First-principles data

WSnS4 (P-6m2) was studied in optB88-vdW (remark: doubtful: it includes the strain energy of another functional's geometry), where its formation energy equals -0.46 eV/atom.
Within MACE-MPA-0 (machine-learned potential), IrPdNi₆Si₈ (Pm) is found to have a volume of 12.8 Å³/atom.